Calculated properties

rhombohedral Cd$_5$SSe$_4$ (R3m, No. 160) by SevenNet-l3i5 (machine-learned potential) -> Hill-averaged shear modulus G$_H$ 14.33 GPa, Hill-averaged Young's modulus 38.98 GPa, second-order elastic constant C$_{11}$ 69.37 GPa, second-order elastic constant C$_{12}$ 36.63 GPa, second-order elastic constant C$_{13}$ 32.85 GPa, second-order elastic constant C$_{33}$ 73.77 GPa
Ti3CrN4 (C2/m), (010) surface, 7.4 Å film by optB88-vdW -> density of states N(E) averaged over approximately E$_F$ ± 0.2 eV 0.483 states/eV per atom, spin polarisation in the vicinity of the Fermi level -14.63 %, highest spin moment of any atom 2.017 μB
cubic NbMo (Pm$\bar{3}$m, No. 221) by RPBE -> density of states N(E) averaged over approximately E$_F$ ± 0.2 eV 0.583 states/eV per atom, mean carrier speed at the Fermi energy 8.420 10⁵ m/s
NaBiF6 (Fm-3m), (001) surface, 8.6 Å film by GGA-PBEsol -> calculated smallest valence-to-conduction band gap at the same k-point 3.063 eV
NiGe, (001) film, about 9 Å thick by optB86b-vdW -> work function φ 4.7 eV
trigonal Ta$_2$Nb$_4$C$_3$ (P$\bar{3}$m1, No. 164) by GGA-PBEsol -> density of states N(E) averaged over approximately E$_F$ ± 0.4 eV 0.428 states/eV per atom
tetragonal AgCuIn$_4$(100) surface (I422, No. 97), 6.8 Å thick by GGA-PBEsol -> nearest-neighbor distance averaged over all atoms 2.730 Å, geometric slab thickness excluding atomic radii 5.512 Å, closest atom–atom distance 2.695 Å
tetragonal ZrOS(100) surface (P4/nmm, No. 129), 3.6 Å thick by r²SCAN+D3(BJ) -> ionization potential 6.7 eV